Computed values

## HCl* dissociation to Cl* and H* on δ-Ni<sub>2</sub>Si(100) with Ni termination (indexed with b < a < c)
harmonic transition-state theory on RPBE//rev-vdW-DF2 results
remark: the saddle is mainly another motion than the bond's breaking
log10 k<sub>fwd</sub> (s⁻¹) at 200 °C: 12.6
log10 k<sub>fwd</sub> (s⁻¹) at 300 °C: 12.6
log10 k<sub>fwd</sub> (s⁻¹) at 400 °C: 12.6
lg(k<sub>rev</sub>/s⁻¹) at 300 °C, site-normalised, unit coverages: 5.3
log10 of the reactive sticking coefficient at 300 °C: -0.9

## interstitial O in amorphous Ga-Zn oxide (Ga:Zn = 2:1), at a site where it rests at charge 0 as a peroxide ion, with O bonded to Ga at 2.04 Å, Ga at 2.21 Å, and O bonded to Zn at 1.94 Å, Ga at 2.03 Å, Fermi level at the conduction band minimum, against ½O2
DD-PBE0 results
remark: a learned potential made the glass; not checked against measurements, and a related check on crystals missed; one site in one model
formation energy at charge 0: 1.27 eV
formation energy at charge -2: -3.35 eV

## In-Ga-Zn oxide (amorphous, 1:3:2 metal atomic ratio), Ga atom (neighbours O at 1.77, 1.80 and 1.81 Å; nearest metal Ga at 2.83 Å; 2.32 Å from the defect) at an O vacancy (charge +2; the missing O was bonded to 2 Ga and 1 Zn; nearest metals Ga at 2.3 Å, Zn at 2.7 Å, Ga at 3.2 Å, Ga at 3.4 Å and Zn at 3.5 Å)
DFT (r2SCAN) results
remark: such values missed their lab check; a learned potential made the glass
⁷¹Ga NMR quadrupolar coupling parameter C_Q: 63.5 MHz
EFG asymmetry parameter η: 0.22

## strained Si<sub>0.5</sub>Ge<sub>0.5</sub>(001)-(2×1):H, lattice-matched in plane to Si (strain −2.0%), reaction SiH4(g) + H* → SiH3* + H2(g) (exchange with a surface group; the molecule's Si atom gives one of its own H atoms to the leaving group, and takes the surface's) at a surface Si atom, 2.36 nm² cell
rev-vdW-DF2//r²SCAN+rVV10 results
remark: not checked against measurements; one random arrangement of the alloy
E<sub>a</sub> from the adsorbed state: 2.28 eV
saddle-point energy relative to the separated reactants: 2.08 eV
reverse barrier height with respect to the products in their adsorbed state: 2.33 eV
overall activation energy, largest rise from any state to a later one, with desorption included: 2.28 eV

## Ru(0001) surface with a 1/4 ML p(2×2) oxygen adlayer in hcp hollow sites, C atom (in C14H17Ru; bonded to H, 2 C and Ru; one of 7 alike) of the adsorbed product of the step Ru(EtCp)2 → C14H17Ru* + H* (Ru(EtCp)2 dissociates at a C-H bond of an ethyl's CH3), coverage 0.99 per nm²
r²SCAN ΔSCF on r²SCAN+rVV10 geometries results
remark: not checked against measurements; the product may have lower forms
C 1s binding energy shift relative to C bonded to H, 2 C and Ru in gas-phase Ru(EtCp)2 (1.43, 1.43 and 2.18 Å from its heavy neighbors), with the adsorbate-free surface's work function added: -0.21 eV
initial-state part of the C 1s shift (relative to C bonded to H, 2 C and Ru in gaseous Ru(EtCp)2, 1.43, 1.43 and 2.18 Å from its heavy neighbours, after adding the adsorbate-free surface's work function): 1.43 eV
final-state (screening) part of the C 1s shift (relative to C bonded to H, 2 C and Ru in gaseous Ru(EtCp)2, 1.43, 1.43 and 2.18 Å from its heavy neighbours, after adding the adsorbate-free surface's work function): -1.64 eV

## amorphous SiO<sub>2</sub> with 4.1 OH/nm², reaction O-H* + Ru(EtCp)2 → O-Ru(EtCp)* + EtCpH (Ru(EtCp)2 = bis(ethylcyclopentadienyl)ruthenium) at a full inhibitor layer of hexamethyldisilazane (bound by SiMe3(NHSiMe3) + H* → SiC3H9* + SiC3H11N; 2.8 per nm²), less one molecule per cell,, 1.45 nm² cell, gas at 10 Pa
transition-state theory on optB88-vdW//r²SCAN+rVV10 results
remark: not checked against measurements; one patch of a glass that a learned potential made; the slab has a lower form; with estimated vibrations
E<sub>a</sub>(from adsorbed state, 250 °C) in the Arrhenius rate law: 2.19 eV
log10 of the surface reaction rate constant relative to the adsorbed state, k in s⁻¹, T = 250 °C: -10.0
log10 k<sub>r</sub> (reverse reaction, k<sub>r</sub> in s⁻¹) at 250 °C: 5.3
Arrhenius activation energy for desorption of the gaseous product at 250 °C: 1.19 eV
log10(k<sub>des</sub>/s⁻¹) of the gaseous product at 250 °C: 6.3
log10 of the reaction probability per impingement at T = 250 °C: -19.8

## nitrogen substituting for oxygen in amorphous InGaZnO<sub>4</sub> with a low density of 5.53 g/cm³, at an O site originally bonded to Zn at 1.84 Å, Zn at 1.87 Å, In at 2.11 Å
DD-PBE0 results
remark: a learned potential made the glass; not checked against measurements, and a related check on crystals missed; a single hole may be bound too weakly; one site in one model; may include the glass's own relaxation
effective correlation energy U_eff: 0.02 eV

## oxygen vacancy in W(110)/a-HfO<sub>2</sub>/W(110) stack, 9.6 Å from the electrode's outer plane at interface 1, in the amorphous HfO2, at a site bonded to 2 Hf, 8.8×10¹³ per cm²
LAK results
remark: one site in one model; only metastable here; not checked against measurements
formation energy with E<sub>F</sub> at the electrode Fermi level, relative to O<sub>2</sub> molecules: 6.44 eV
ΔE(O at this site → O interstitial inside the metal electrode), negative if downhill: 7.10 eV
energy change on moving this site's O atom to the closer interface (negative if energetically favorable): 2.14 eV